Computed values

## Rh$_3$H$_8$ (Pm$\bar{3}$m)
DFT (r2SCAN) results
Rh 4d PDOS per atom integrated over occupied states: 8.3
normalized first moment of the occupied Rh 4d projected density of states about E$_F$: -3.41 eV
H 1s PDOS per atom integrated over occupied states: 1.0
normalized first moment of the occupied H 1s projected density of states about E$_F$: -6.92 eV

## TlIn$_2$SnBr$_5$ (Cmc2$_1$)
r²SCAN+rVV10 results
Tl 6s PDOS per atom integrated over occupied states: 1.9
barycentre of the filled part of the Tl 6s band referenced to the valence band edge E$_v$: -4.46 eV
Tl 6p PDOS per atom integrated over occupied states: 0.8
In 5s PDOS per atom integrated over occupied states: 1.9
barycentre of the filled part of the In 5s band referenced to the valence band edge E$_v$: -2.63 eV
In 5p PDOS per atom integrated over occupied states: 0.8

## (NH$_4$)$_4$(CO$_3$)(HCO$_3$)$_2$·H$_2$O (Fmm2)
r²SCAN+rVV10 results
C 2p PDOS per atom integrated over occupied states: 1.4
barycentre of the filled part of the C 2p band referenced to the valence band edge E$_v$: -5.66 eV
H 1s PDOS per atom integrated over occupied states: 0.4
barycentre of the filled part of the H 1s band referenced to the valence band edge E$_v$: -7.32 eV
O 2p PDOS per atom integrated over occupied states: 4.8
barycentre of the filled part of the O 2p band referenced to the valence band edge E$_v$: -3.02 eV

## LiTl$_3$Pa$_2$Se$_6$ (C2/m)
r²SCAN+rVV10 results
Tl 6s PDOS per atom integrated over occupied states: 1.9
barycentre of the filled part of the Tl 6s band referenced to the valence band edge E$_v$: -5.33 eV
Tl 6p PDOS per atom integrated over occupied states: 0.9
Pa 6d PDOS per atom integrated over occupied states: 2.4
Pa 5f PDOS per atom integrated over occupied states: 1.8
barycentre of the filled part of the Pa 5f band referenced to the valence band edge E$_v$: -0.99 eV